According to HSE06 on r2SCAN geometries, N-site-doped GaN (P63mc, [Bi]/([Bi]+[N]) = 2.78%, N_Bi = 1.2×10²¹ cm⁻³) (without spin-orbit coupling, periodic arrangement of neutral dopant atoms, undoped bulk r2SCAN cell dimensions) (remark: not checked against measurements) has a dopant-induced energy shift of the lowest-lying state split from the valence-band edge of -0.152 eV, a spectral weight (SW) of the lowest of the levels split from the top of the valence band of 80 %, a ΔE on doping of the 2nd-lowest split VBM level of 1.571 eV and a spectral weight carried by the second-lowest component of the split valence band maximum of 12 %.
At the RPBE//r2SCAN+rVV10 level, the etch step (*Ge)GeH3 + *Ge-H → *Ge + *Ge + GeH4(g) (GeH4 leaving, with a neighbour's H; once the site has reacted with 2 H2) on (111)-oriented germanium in which every top surface atom carries one H atom (computational cell spanning 1.25 nm² in the surface plane) (remark: r2SCAN+rVV10 missed its lab check on desorption; may include the relief of strain in an etched pit) shows a reaction energy to separated products of -0.10 eV and a desorption energy E_des of the volatile product of -0.15 eV.
At the rev-vdW-DF2//r2SCAN+rVV10 level, SrO-terminated tetragonal SrTiO3 (001), originally clean, after adsorbing 9.9 HCl per square nanometre (simulation cell with a 1.21 nm² cross-section parallel to the surface) (remark: a rebuilt layer, which a real surface needn't reach) shows an E_vac(modified) − E_vac(unmodified), each relative to the potential deep in the slab of 4.14 eV.
According to DFT-LDA, polar orthorhombic (Pca21) HfO2 with Al on 12.5% of the cation sites and W on 6.25% of the cation sites (stress-free, one quasi-random Hf26Al4W2O64 cell) (remark: not checked against measurements) has a Hill bulk modulus, BH of 186 GPa and a G_VRH of 100 GPa.